HSE06 predicts that the (1 1 0) surface plane of Ti3AlO (Cmcm) (thickness t = 11.6 Å) (remark: doubtful: it includes the strain energy of another functional's geometry) has a surface energy of 2.20 J/m².

HSE06 gives the (1 1 0) surface plane of MoNi2Cu (P4/mmm) (thickness t = 5.5 Å) (remark: doubtful: it includes the strain energy of another functional's geometry) a surface energy of 2.37 J/m².

HSE06 predicts that the (110) surface of HfTiTaPd (P4mm) (4.6 Å film) (remark: doubtful: it includes the strain energy of another functional's geometry) has a surface energy of 1.94 J/m².

r²SCAN predicts that the (11-20) surface plane of Ba6IrPt (R-3) (thickness t = 11.4 Å) has a surface energy of 0.47 J/m².

PET-OMat-S (machine-learned potential) gives the (1 1 0) surface plane of Ca5Zn4Ga (P4/mmm) (thickness t = 10.2 Å) a surface energy of 0.55 J/m².

HSE06 predicts that the (11-20) surface of Ag2CuAl2 (R3m) (8.6 Å film) (remark: doubtful: it includes the strain energy of another functional's geometry) has a surface energy of 0.99 J/m².

PET-OMat-S (machine-learned potential) predicts that the (10-10) surface plane of SrPtZn (P-62m) (thickness t = 6.3 Å) has a surface energy of 0.69 J/m².

HSE06 predicts that the (1 0 0) surface plane of ordered Ge2.5Si1.5C (Imm2) (thickness t = 7.2 Å) (remark: doubtful: it includes the strain energy of another functional's geometry) has a surface energy of 1.15 J/m².

HSE06 predicts that the (1 0 0) surface plane of Pt4CuSn (C2/m) (thickness t = 8.8 Å) (remark: doubtful: it includes the strain energy of another functional's geometry) has a surface energy of 1.43 J/m².

GAM predicts that the (10-10) surface plane of Zn6S5Se (P31m) (thickness t = 11.4 Å) (remark: doubtful: it includes the strain energy of another functional's geometry) has a surface energy of 0.36 J/m².

SOGGA gives the (11-20) surface plane of Ru5Rh (P-6m2) (thickness t = 5.4 Å) (remark: doubtful: it includes the strain energy of another functional's geometry) a surface energy of 3.85 J/m².

r²SCAN predicts that the (0 1 0) surface plane of Ti2Pt3 (Cmcm) (thickness t = 4.7 Å) has a surface energy of 1.61 J/m².

MACE-MPA-0 (machine-learned potential) gives the (0 1 0) surface plane of RbCaBrI2 (P21/m) (thickness t = 9.2 Å) a surface energy of 0.16 J/m².

HSEsol predicts that the (3 1 1) surface plane of L1₂-ordered Pt3Ag (thickness t = 3.6 Å) (remark: doubtful: it includes the strain energy of another functional's geometry) has a surface energy of 1.87 J/m².

GGA-PBEsol gives the (1 0 0) surface plane of YbCuAs2 (P4/nmm) (thickness t = 9.7 Å) a surface energy of 1.21 J/m².

GGA-PBEsol predicts that the (110) surface of Mn2Fe2PdNi3 (P4/mmm) (7.5 Å film) has a surface energy of 2.25 J/m².